First-principles data

[DFT-r2SCAN] Ca2ZnAsN [P2_1/m], (001) surface, Ca-terminated, with As beneath: surface energy = 0.8 J/m^2
[DFT-r2SCAN] CuB2S4O16 [P-1], (-111) surface, ending in 2 O over B: surface energy = 0.3 J/m^2
[DFT-r2SCAN] MgPd5P [P4/mmm], neutral Mg monovacancy (VMg), μ_Mg at the Mg-rich limit: E_f (unrelaxed) = 3.66 eV, net magnetic moment change Δμ = 0.0 Bohr magnetons
[r²SCAN with HSE06 band edges] wakefieldite (YVO4), Si dopant on a vanadium site (Si_V) (remark: further charges may be stable): number of unpaired spins in charge state 0 = 1, number of unpaired spins in charge state -1 = 0.00
[DFT-HSE06] 4H-SiC, defect pair of a Si monovacancy and a Ge dopant on a Si site (VSi–GeSi) (remark: Ge_Si–v_Si can rearrange into a lower defect): trap level Et − Ev (-1/-2) = 2.41 eV, trap depth Ec − Et (-1/-2) = 0.73 eV, trap level Et − Ev (-2/-3) = 2.72 eV, trap depth Ec − Et (-2/-3) = 0.42 eV
[r²SCAN+rVV10 with HSE06 band edges] Cd3ZnTe4 [I-42m], In dopant on a Cd site (InCd), crystallographic site 4d, (x, y, z) = (0, 0.5, 0.25): trap level Et − Ev (+1/0) = 1.70 eV, trap depth Ec − Et (+1/0) = 0.01 eV
[DFT-r2SCAN] InGaZnO4 [P2/m], defect pair of a Ga monovacancy and an Al dopant on a Zn site (VGa–AlZn), compositionally ordered alloy (remark: Al_Zn–v_Ga(-2) can rearrange into a lower defect; Al_Zn–v_Ga can rearrange into a lower defect): metastable trap level Et − Ev (-1/-2) = 0.68 eV
[DFT-HSE06] SnO2 [P4_2/mnm], Y–vacancy pair moving on the Sn sublattice, rutile, 5- charge state (remark: r2SCAN's barrier changed by -0.40 eV from the smaller supercell to the larger, so it may not be converged in the cell's size; The guest and the vacancy have formal charges of one sign, so they may repel, and be kept together only by the definition): E_mig for 3D diffusion = 2.43 eV, peak energy of the highest guest-atom jump = 2.06 eV
[DFT-HSE06] Li4GeO4 [Cmcm], Al dopant on a Ge site (AlGe) (remark: further charges may be stable): trap level Et − Ev (0/-1) = 1.40 eV, trap depth Ec − Et (0/-1) = 4.80 eV
[DFT-HSE06] C16H20Cl2FeMnN6O2 [P-1], (010) surface, H-terminated, with N beneath, from the bulk band edges: IP = 6.0 eV
[DFT-r2SCAN] FeB-type HfSi, (100) surface, Hf-terminated, with Si beneath: Δz of surface Hf (positive away from the slab center) = -0.31 Å
[DFT-r2SCAN] monoclinic HfO2 [P21/c], C on O's site next to Ti on Hf's site (remark: some electrons of C_O–Ti_Hf(-3) may be the host's own): complex binding energy (C_O[-2] + Ti_Hf[-1] ⇌ (C_O–Ti_Hf)[-3], energy released on pairing) = -0.48 eV